Computed values

PBE predicts that the (0001) surface of Mn3Sn [P63/mmc] (8.5 Å film) (remark: doubtful: it includes the strain energy of another functional's geometry) has a specific surface energy of 1.52 J m-2.